[r2SCAN meta-GGA] AgSn(110) in I4/m, slab thickness = 22.5 Å: E_vac − E_F = 4.3 eV
[HSE06 hybrid DFT] Pt₄Cu₃Al(100) in C2/m, slab thickness = 5.9 Å: E_vac − E_F = 5.0 eV
[optB86b-vdW] Cu₂PSe₄(101) in I4̄2m, slab thickness = 4.8 Å: E_vac − E_F = 5.5 eV
[HSE06 hybrid DFT] Ti2Mo3 in R-3m, (11-20) surface, 6.6 Å film: E_vac − E_F = 4.7 eV
[HSE06 hybrid DFT] AuCu4 in I4/m, (110) surface, 4.1 Å film: E_vac − E_F = 4.1 eV
[HSE06 hybrid DFT] MgRh2Bi4 in R-3m, (10-11) surface, 11.6 Å film: E_vac − E_F = 4.1 eV
[r2SCAN meta-GGA] MnSe(112̄0) in P6₃/mmc, slab thickness = 3.8 Å (remark: not the ground state): E_vac − E_F = 5.0 eV
[GGA-PBEsol] W₆Mo(100) in I4/mmm, slab thickness = 6.3 Å: E_vac − E_F = 4.2 eV
[HSE06 hybrid DFT] Ru₄Ni₃(100) in C2/m, slab thickness = 8.5 Å: E_vac − E_F = 4.6 eV
[GGA-PBEsol] Ti5Nb in Amm2, (010) surface, 4.9 Å film: E_vac − E_F = 3.5 eV
[BEEF-vdW] Sc₂RuIr, (110) slab, slab thickness of about 9 Å: E_vac − E_F = 4.3 eV
[r2SCAN+SOC] Au₆Ag₂Zn₃(100) in C2/m, slab thickness = 4.6 Å: E_vac − E_F = 4.7 eV
[BEEF-vdW] Au₂Ag₇Ga₂(010) in C2/m, slab thickness = 12.0 Å: E_vac − E_F = 4.6 eV
[optB88-vdW] RhPd(112̄0) in P3m1, slab thickness = 8.1 Å: E_vac − E_F = 5.0 eV
[r2SCAN meta-GGA] In₈Sn(110) in I4/mmm, slab thickness = 6.8 Å: E_vac − E_F = 4.2 eV
[HSE12s] Au₆Ag₅Sn(010) in C2/m, slab thickness = 13.1 Å: E_vac − E_F = 4.4 eV